{"compound": "vacant O site near the boundary between non-crystalline HfO2 and non-crystalline InGa3Zn2O8", "system": "1.0 Å into the amorphous HfO2 from interface 1", "method": "HSE", "remark": "one site in one model; shallow levels aren't counted; includes a wider rearrangement of the stack; a lower structure may be missing", "only stable charge state within the gap of amorphous InGa3Zn2O8 [e]": 2}
{"compound": "Sn on Ga's site near the interface of amorphous Al2O3 on amorphous InGa3Zn2O8", "system": "2.2 Å into the amorphous InGa3Zn2O8 from interface 1", "method": "HSE", "remark": "one site in one model; shallow levels aren't counted", "only stable charge state within the gap of amorphous InGa3Zn2O8 [e]": 1}